DFT results

At the a fit to the RPA's screening (on r2SCAN's bands) level, magnesium zinc sulfide (MgZn3S4) (P-43m) shows an inverse range of the screening of 1.26 Å⁻¹.
According to an optimally tuned hybrid (PBE-based), KCuZrSe3 (Cmcm) has a tuned share of exact exchange at short range of 32.2 % and a spread of the Wannier function that it's tuned on of 2.64 Å².